First-principles data

We ran r2SCAN+rVV10 on the band of the symmetric N-C stretch of CH3 bonded to N (mixed with the rock of CH3 bonded to N; one mode per cell) at the reacting site after the step O-Hf(C5H5)(NMe2)2* → O-HfH(C5H5)(NMe2)* + MeN=CH2 (earlier: HfCp(NMe2)3 binds at O-H and loses NMe2 as HNMe2) on α-cristobalite SiO2(101) with 4.9 single silanols per nm² (1.6 nm² cell) (remark: the product may have lower forms) and found that its mean length of the stretching bonds is 1.456 Å, its Cartesian force constant between the bond's two atoms (along the bond) is 19.4 eV/Å² and its share of the named motion in the band is 53 %.
When the band of the As-H stretch of AsH2 bonded to Si (the higher in wavenumber of 2 such; one mode per cell) at the reacting site after the step AsH3(g) → AsH2* + H* (at the two atoms of one dimer (bare Si and bare Ge)) on clean Si(001)-2×1 (2.4 nm² cell) is calculated with rev-vdW-DF2 (remark: the product may have lower forms), the mean length of the stretching bonds is 1.540 Å.